Calculated properties

Within r²SCAN, CdZn4O5 in Cmc21, orthorhombic is found to have a V/N of 13 A^3/atom. the ZrAsS (1 0 1) surface in P4/nmm, tetragonal was studied in r²SCAN+rVV10, where its vacuum work function equals 4.7 eV. Zn3TeSe2 in Cc, monoclinic was studied in HSE, where its computed smallest direct gap equals 2.27 eV and its computed band gap including spin-orbit coupling equals 2.09 eV. the Hf3Co2Au3 (30-31) surface in P-62m, hexagonal was studied in r²SCAN, where its surface energy γ equals 2.0 J m-2.